DFT results

At the r2SCAN level, silicon hopping between interstitial positions in rhombohedral AlLaO3 (path: the lowest for long-range travel, charge 0) (remark: rough, as the host's stress is far from linear; depends on the cell's size; a rival form or path lies close; not checked against measurements) shows an activation energy for migration under hydrostatic strain, volume change -1.5% of 1.818 eV and an activation energy for migration under hydrostatic strain, volume change +1.5% of 1.291 eV.

At the r2SCAN level, Cl migration by the interstitial mechanism in Si2N2O (space group Cmc21) (path: the lowest for long-range travel along one line, charge +1) (remark: not checked against measurements) shows an activation energy for migration under hydrostatic strain, volume change -1.5% of 0.746 eV, an activation energy for migration under hydrostatic strain, volume change +1.5% of 0.764 eV, a hopping barrier for (001) biaxial strain of -2% of 0.845 eV, a hopping barrier for (001) biaxial strain of +2% of 0.664 eV, an Em under [100] uniaxial stress at -1% strain of 0.751 eV and an Em under [100] uniaxial stress at +1% strain of 0.756 eV.

According to r2SCAN, Mn migration by the interstitial mechanism in 3C-SiC (space group F-43m) (path: the lowest for long-range travel, charge +1) (remark: a change of spin could lower the barrier; not checked against measurements) has an activation energy for migration under hydrostatic strain, volume change -1.5% of 2.587 eV, an activation energy for migration under hydrostatic strain, volume change +1.5% of 2.260 eV, a diffusion barrier with -2% equibiaxial strain applied in the (001) plane (most favourable orientation) of 2.646 eV, a diffusion barrier with +2% equibiaxial strain applied in the (001) plane (most favourable orientation) of 2.083 eV, a lowest migration barrier over all orientations with uniaxial stress along [110] giving -1% strain of 2.386 eV and a lowest migration barrier over all orientations with uniaxial stress along [110] giving +1% strain of 2.221 eV.

According to r2SCAN, argon hopping between interstitial positions in alpha-quartz GeO2 (path: the lowest for long-range travel along one line, charge 0) (remark: not checked against measurements) has an activation energy for migration under hydrostatic strain, volume change -1.5% of 0.216 eV, an activation energy for migration under hydrostatic strain, volume change +1.5% of 0.198 eV, a hopping barrier for (001) biaxial strain of -2% of 0.237 eV, a hopping barrier for (001) biaxial strain of +2% of 0.178 eV, a lowest migration barrier over all orientations with uniaxial stress along [100] giving -1% strain of 0.248 eV and a lowest migration barrier over all orientations with uniaxial stress along [100] giving +1% strain of 0.164 eV.

According to r2SCAN, Li migration by the vacancy mechanism in MgO (space group Fm-3m) (path: the lowest for long-range travel, on Mg's site, paired with a vacancy of Mg, charge -3) (remark: the pair may not be bound; a rival form or path lies close; not checked against measurements) has an activation energy for migration under hydrostatic strain, volume change -1.5% of 1.538 eV, an activation energy for migration under hydrostatic strain, volume change +1.5% of 1.362 eV, a diffusion barrier with -2% equibiaxial strain applied in the (001) plane (most favourable orientation) of 1.602 eV, a diffusion barrier with +2% equibiaxial strain applied in the (001) plane (most favourable orientation) of 1.313 eV, a lowest migration barrier over all orientations with uniaxial stress along [110] giving -1% strain of 1.432 eV and a lowest migration barrier over all orientations with uniaxial stress along [110] giving +1% strain of 1.348 eV.

According to r2SCAN, tantalum hopping between interstitial positions in InP (path: the lowest for long-range travel, charge +4) (remark: this method missed its lab check) has an activation energy for migration under hydrostatic strain, volume change -1.5% of 1.911 eV, an activation energy for migration under hydrostatic strain, volume change +1.5% of 1.843 eV, a diffusion barrier with -2% equibiaxial strain applied in the (001) plane (most favourable orientation) of 1.926 eV, a diffusion barrier with +2% equibiaxial strain applied in the (001) plane (most favourable orientation) of 1.827 eV, a lowest migration barrier over all orientations with uniaxial stress along [110] giving -1% strain of 1.885 eV and a lowest migration barrier over all orientations with uniaxial stress along [110] giving +1% strain of 1.865 eV.

According to PBEsol, the manganese–vacancy pair moving on the titanium sublattice in hcp Ti (path: the lowest for long-range travel within one plane) (remark: a rival form or path lies close; this method missed its lab check) has an activation energy for migration under hydrostatic strain, volume change -1.5% of 0.555 eV, an activation energy for migration under hydrostatic strain, volume change +1.5% of 0.588 eV, a hopping barrier for (001) biaxial strain of -2% of 0.579 eV, a lowest migration barrier over all orientations with uniaxial stress along [100] giving -1% strain of 0.551 eV and a lowest migration barrier over all orientations with uniaxial stress along [100] giving +1% strain of 0.570 eV.

At the r2SCAN level, Ni migration by the interstitial mechanism in HfSiO4 (space group I41/amd) (path: the lowest for long-range travel along one line, charge +2) (remark: the supercell may bias an open shell's anisotropy; a doubtful electronic state; not checked against measurements) shows an activation energy for migration under hydrostatic strain, volume change -1.5% of 0.846 eV, an activation energy for migration under hydrostatic strain, volume change +1.5% of 0.745 eV, a hopping barrier for (001) biaxial strain of -2% of 0.974 eV, a hopping barrier for (001) biaxial strain of +2% of 0.600 eV, a lowest migration barrier over all orientations with uniaxial stress along [100] giving -1% strain of 0.884 eV and a lowest migration barrier over all orientations with uniaxial stress along [100] giving +1% strain of 0.795 eV.

According to r2SCAN, V migration by the interstitial mechanism in C (space group Fd-3m) (path: the lowest for long-range travel, charge +1) (remark: this method missed its lab check) has an activation energy for migration under hydrostatic strain, volume change -1.5% of 3.081 eV, an activation energy for migration under hydrostatic strain, volume change +1.5% of 3.027 eV, a diffusion barrier with -2% equibiaxial strain applied in the (001) plane (most favourable orientation) of 2.982 eV, a diffusion barrier with +2% equibiaxial strain applied in the (001) plane (most favourable orientation) of 2.853 eV, a lowest migration barrier over all orientations with uniaxial stress along [110] giving -1% strain of 3.151 eV and a lowest migration barrier over all orientations with uniaxial stress along [110] giving +1% strain of 3.092 eV.

At the PBEsol level, the manganese–vacancy pair moving on the tungsten sublattice in W (path: the lowest for long-range travel) (remark: it may have changed its form; this method missed its lab check) shows an activation energy for migration under hydrostatic strain, volume change -1.5% of 1.561 eV, an activation energy for migration under hydrostatic strain, volume change +1.5% of 1.581 eV, a diffusion barrier with -2% equibiaxial strain applied in the (110) plane (most favourable orientation) of 1.420 eV and a diffusion barrier with +2% equibiaxial strain applied in the (110) plane (most favourable orientation) of 1.472 eV.

At the r2SCAN level, Pd migration by the interstitial mechanism in zinc-blende GaP (space group F-43m) (path: the lowest for long-range travel, charge 0) (remark: not checked against measurements) shows an activation energy for migration under hydrostatic strain, volume change -1.5% of 0.419 eV, an activation energy for migration under hydrostatic strain, volume change +1.5% of 0.371 eV, a diffusion barrier with -2% equibiaxial strain applied in the (001) plane (most favourable orientation) of 0.418 eV, a diffusion barrier with +2% equibiaxial strain applied in the (001) plane (most favourable orientation) of 0.343 eV, a lowest migration barrier over all orientations with uniaxial stress along [110] giving -1% strain of 0.388 eV and a lowest migration barrier over all orientations with uniaxial stress along [110] giving +1% strain of 0.375 eV.